Computed values

r2SCAN predicts that NaLaS2 [P2/m] has a density of 3.69 g/cm³, an energy above competing phases of 12 meV/atom and a cohesive energy of 4.85 eV/atom.
In experiments on NaBH4 (Fm-3m), the density is 1.07 g/cm³. r2SCAN gives NaBH₄ [P4₂/nmc, #137] a density of 1.17 g/cm³, an energy above competing phases of -84 meV/atom and a cohesive energy of 3.15 eV/atom.
r2SCAN predicts that NdThP₃Se [P2/m, #10] (remark: 4f moments left out) has a net magnetic moment of 0.0 μB per atom.
r2SCAN predicts that the (112̄2) face of ScBe₂ [P6/mmm, #191] has a surface energy of 1.6 J/m².